Simulation summary

S on one Ti site 2.2 Å below the TiN(100) surface, S does not stay on-site when relaxed by r2SCAN+rVV10 on rescaled rev-vdW-DF2 geometries (remark: the same calculation in rev-vdW-DF2 missed its lab check on pure metals; run without spin, though it may be magnetic; metastable, as the impurity lies over 1 eV lower away from the site) -> incorporation energy of S in place of Ti (vs. gaseous H₂S less H₂ for S, crystalline Ti for the removed atom) 7.97 eV, E_seg (vs. equivalent site 4.2 Å deep, negative when this site is preferred) 0.18 eV
substitutional Pd on one Si site 4.4 Å below the Si-terminated (112) surface of tetragonal WSi₂ by BEEF-vdW on rescaled rev-vdW-DF2 geometries (remark: the same calculation in rev-vdW-DF2 missed its lab check on pure metals) -> formation energy of substitutional Pd on the Si site (referenced to the elemental solids) 2.11 eV
Hf in place of one Si atom 0.7 Å below the Si/Ti-terminated TiSi(210) surface, axes b < c < a by RPBE on rescaled rev-vdW-DF2 geometries (remark: the same calculation in rev-vdW-DF2 missed its lab check on pure metals) -> formation energy of substitutional Hf on the Si site (referenced to the elemental solids) 2.82 eV, E_seg (vs. equivalent site 5.0 Å deep, negative when this site is preferred) -0.62 eV
one Pt_N substitutional defect at 2.4 Å depth under the ε-TaN(101̄1) surface with N termination by rev-vdW-DF2 (remark: this method missed its lab check on pure metals; metastable, as a structure with a displaced host atom lies over 1 eV lower) -> E_f(Pt_N) with μ_Pt from bulk Pt and μ_N = E(NH₃, g) − 3/2 E(H₂) 6.52 eV, E_seg (vs. equivalent site 4.8 Å deep, negative when this site is preferred) -0.38 eV
substitutional palladium on an titanium site in a-Ti₄₇N₃₃O₂₀, unweighted average over sites by DFT (r2SCAN) (remark: not checked against measurements; a learned potential made the glass) -> substitution energy relative to bulk Pd and bulk Ti 3.44 eV
one I solute atom at a substitutional site 5.2 Å under the FM Ni(100) surface by r2SCAN+rVV10 on rescaled rev-vdW-DF2 geometries (remark: the same calculation in rev-vdW-DF2 missed its lab check on pure metals) -> substitution energy with I referenced to HI(g) − ½ H₂(g) and Ni to ferromagnetic bulk Ni 2.62 eV
Rh substituting for one Si atom at a depth of 2.8 Å in Si/Ti-terminated C54-TiSi₂(131), axis convention a < b < c by BEEF-vdW on rescaled rev-vdW-DF2 geometries (remark: the same calculation in rev-vdW-DF2 missed its lab check on pure metals) -> formation energy of substitutional Rh on the Si site (referenced to the elemental solids) 0.42 eV, E_seg (vs. equivalent site 4.6 Å deep, negative when this site is preferred) -0.58 eV
Nb in place of one Si atom 4.2 Å below the Si-terminated TaSi2(10-12) surface by BEEF-vdW on rescaled rev-vdW-DF2 geometries (remark: the same calculation in rev-vdW-DF2 missed its lab check on pure metals) -> formation energy of substitutional Nb on the Si site (referenced to the elemental solids) 1.87 eV
Sc-doped Cu(110) (one substitutional dopant, site 2.5 Å below the surface) by r2SCAN+rVV10 on rescaled rev-vdW-DF2 geometries (remark: the same calculation in rev-vdW-DF2 missed its lab check on pure metals) -> formation energy of substitutional Sc on the Cu site (referenced to the elemental solids) -0.28 eV, E_seg (vs. equivalent site 3.7 Å deep, negative when this site is preferred) -0.30 eV
stepped Ru(101̄5) slab with one H-for-Ru substitution in its topmost atomic plane, vacancy formation included, H at the side of the vacancy by r2SCAN+rVV10 on rescaled rev-vdW-DF2 geometries (remark: the same calculation in rev-vdW-DF2 missed its lab check on pure metals) -> substitutional formation energy of H on the Ru site relative to ½ H₂(g) and bulk Ru -0.01 eV, E_seg (vs. equivalent site 3.9 Å deep, negative when this site is preferred) -2.55 eV
substitutional Ga at a top-layer Sc site of the Sc-terminated ScSi(010) surface, c < a < b setting by BEEF-vdW on rescaled rev-vdW-DF2 geometries (remark: the same calculation in rev-vdW-DF2 missed its lab check on pure metals; run without spin, though it may be magnetic) -> ΔE for host + GaH₃(g) → host with Ga in place of one Sc + 3/2 H₂(g) + Sc(s) 0.42 eV
substitutional gold on an tungsten site in a-W₃₆Si₁₄N₅₀, unweighted average over sites by DFT (r2SCAN) (remark: not checked against measurements; a learned potential made the glass; the glass settled further at some sites) -> substitution energy relative to bulk Au and bulk W 1.25 eV
RhAl(110) slab with one H atom substituted at the Rh site 2.3 Å below its Al/Rh-terminated surface, vacancy formation included, H at the side of the vacancy by r2SCAN+rVV10 on rescaled rev-vdW-DF2 geometries (remark: the same calculation in rev-vdW-DF2 missed its lab check on pure metals) -> substitutional formation energy of H on the Rh site relative to ½ H₂(g) and bulk Rh 2.49 eV, E_seg (vs. equivalent site 4.3 Å deep, negative when this site is preferred) -0.40 eV
one iridium atom incorporated on the nickel sublattice of NiAl at 4.3 Å below the aluminum-terminated (100) face by r2SCAN+rVV10 on rescaled rev-vdW-DF2 geometries (remark: the same calculation in rev-vdW-DF2 missed its lab check on pure metals; the clean slab may be magnetic) -> Ir-on-Ni substitutional formation energy E_form with chemical potentials from the elemental solids (Ni ferromagnetic) -0.55 eV
Sc in place of one Al atom 1.1 Å below the Al-terminated Al3Ta(110) surface by r2SCAN+rVV10 on rescaled rev-vdW-DF2 geometries (remark: the same calculation in rev-vdW-DF2 missed its lab check on pure metals) -> formation energy of substitutional Sc on the Al site (referenced to the elemental solids) 0.66 eV, E_seg (vs. equivalent site 4.0 Å deep, negative when this site is preferred) -0.17 eV
Be on Ti's site in amorphous TiSi, mean over sites by DFT (r2SCAN) (remark: not checked against measurements; a learned potential made the glass) -> substitution energy relative to bulk Be and bulk Ti 1.82 eV